First-principles data

PBEsol run on dilute Au in Ag (540 °C) finished: impurity–vacancy binding energy = 0.0191 eV, exchange barrier = 0.832 eV, ΔV_rel(solute) = 0.232 Å3
PBE run on cubic AuBiCa finished: mass per unit volume = 8.75 g/cm^3, decomposition energy (negative if stable) = -102 meV per atom, cohesive energy E_c = 3.23 eV/atom, N(E_F) = 0.13 per eV per atom
r²SCAN (on a learned potential's structures, which DFT didn't relax again where its forces were small, with any size correction from that potential's own relaxations) run on cubic calcium indate (CaIn2O4) (space group Fd-3m), ion: Ca, by: vacancy, directions: 3 finished: 3D Ca vacancy migration barrier = 0.52 eV
r2SCAN run on triclinic CaF7P (space group P-1) finished: magnetic moment = 0.00 μB per atom
r2SCAN run on rhombohedral H6LiMg2Tc (space group R-3) finished: magnetic moment = 0.00 μB per atom
r2SCAN run on hexagonal Lu2Pr3Pt3 (space group P63/mcm) (remark: 4f moments left out) finished: magnetic moment = 0.00 μB per atom
RPBE with the computational hydrogen electrode run on Rh/Ru(0001) surface finished: η(ORR) = 1.19 V
r²SCAN+rVV10 run on tetragonal Bi2BrO4Y (space group P4/mmm) finished: formation energy per atom = -2.23 eV/atom
HSE06 run on triclinic F7InPb (space group P-1) finished: computed electronic band gap = 3.92 eV
r²SCAN+rVV10 run on orthorhombic Br3LiSr (space group Pnma) finished: cell volume per atom = 26.6 Å^3/atom
RPBE run on Pa2Ni8P (space group Amm2), (010) surface finished: RPBE energy barrier for dissociative chemisorption of N2(g) = 0.06 eV, RPBE energy barrier for N2 dissociation from the molecularly adsorbed state = 0.20 eV, adsorption energy of intact N2 (RPBE) = -1.20 eV, dissociative chemisorption energy of N2 with fragments on neighbouring sites at the RPBE level = -2.14 eV
r2SCAN run on monoclinic lithium platinate (Li2PtO3) (space group C2/m) finished: cell volume per atom = 9.3 Å^3/atom
r²SCAN+rVV10 run on tetragonal GaMgS4Tl (space group I-4) finished: cell volume per atom = 24.2 Å^3/atom
r2SCAN run on Be3Te2Se (space group Cmc21), temperature: 300, carriers: holes, doping: 19 finished: hole mobility μ_h at 300 K along the second-highest-mobility axis (AMSET) = 342 cm²/(V s), polar optical phonon (POP) fraction of intrinsic hole scattering at 300 K = 76 %, polar optical phonon scattering rate of holes in the pure crystal at 300 K = 8.2 per ps, μ_p from AMSET at 300 K and 10¹⁹ holes/cm³ = 84 cm²/(V s), electrical conductivity σ computed with AMSET for 10¹⁹ cm⁻³ hole doping at 300 K = 135 S/cm, maximum p-type thermoelectric figure of merit at 300 K (assumed κ_L) = 0.21
PBEsol energies in the five-frequency model run on dilute solid solution of antimony in silver held at 375 °C and −1.4 GPa (remark: positive pressure is hydrostatic tension) finished: diffusion activation energy Q_solute = 1.70 eV
HSE06 run on tetragonal BCsN2Rb2 (space group P42/mnm) finished: computed electronic band gap = 2.40 eV
r2SCAN run on rhombohedral scandium aluminate (ScAlO3) (space group R3c) finished: ε_∞ (r2SCAN) = 3.91
r²SCAN+rVV10 run on alpha-AuSe (space group C2/m) finished: formation energy per atom = -0.09 eV/atom; vs measured: AuSe (monoclinic, C2/m): formation enthalpy -7.9 kJ/mol (298 K)
VASP (PBEsol) run on tantalum-doped WSe2 with a dopant concentration of 10^20.7 cm⁻³, grown at 1100 °C and anion share 0.6 finished: log₁₀(p/cm⁻³) = 20.70, supersaturation Δμ = -0.369 eV
r2SCAN run on orthorhombic BaIrOsPa (space group Pmmn) finished: magnetic moment = 0.00 μB per atom
VASP (PBEsol, Makov-Payne) run on gate stack of 3.2 nm HfO2 on 1.4 nm SiO2 with isolated Zr dopants in the HfO2 finished: E_b = 0.000 eV, log10 of the threshold voltage shift in mV = -0.773, log₁₀[J_g/(A/cm²)] = -4.05, decimal logarithm of the random telegraph signal noise in µV = 2.31
vdW-DF3-opt2 run on monoclinic barium tellurite (BaTeO3) (space group P21/m) finished: mass per unit volume = 5.64 g/cm^3, decomposition energy (negative if stable) = -23 meV per atom
VASP (LAK) run on AlGa3As2Sb2 on Ga3InAs4 at +0.5% strain, cation first (remark: positive if it keeps its carrier in the second material) finished: VBO = -0.370 eV, ΔE_c = 0.0622 eV
effective-mass theory with HSE06 parameters and dopant level, in ionisation statistics run on GaP with 4×10¹⁴ cm⁻³ Mg at +0.43% strain finished: freezeout temperature = 73.2 K
r2SCAN run on Gd2O2Se3 (space group Fmm2) finished: cell volume per atom = 21.1 Å^3/atom
r2SCAN run on TiN: the TiN(001) surface with 1 Cl and 2 O added, and 1 N removed, structure 3726cc finished: net change in energy since the start = -0.16 eV
r2SCAN run on Cs2BaW2O8 (space group C2/c) finished: formation energy per atom = -2.61 eV/atom
r²SCAN+rVV10 run on tetragonal AlLiRe (space group P4/nmm) finished: mass per unit volume = 8.07 g/cm^3, decomposition energy (negative if stable) = 58 meV per atom, cohesive energy E_c = 4.63 eV/atom, N(E_F) = 0.61 per eV per atom
r²SCAN+rVV10 run on ZrSeS (space group C2/m), (100) surface finished: specific surface energy = 0.28 J/m²
r²SCAN+rVV10 run on tetragonal Au9Na2Y8 (space group I4/mmm) finished: mass per unit volume = 9.53 g/cm^3, decomposition energy (negative if stable) = 45 meV per atom, cohesive energy E_c = 4.54 eV/atom, N(E_F) = 0.49 per eV per atom
r2SCAN run on orthorhombic AcInPtSn2 (space group Imm2) finished: magnetic moment = 0.00 μB per atom
PBEsol run on LiGaCO4 (space group Pnma) finished: donor level depth E_C − E_D (hydrogenic model) = 95.61 meV, hydrogenic donor radius = 7.3 angstrom, total (electronic + ionic) dielectric constant ε_0 for screening of a point charge = 10.4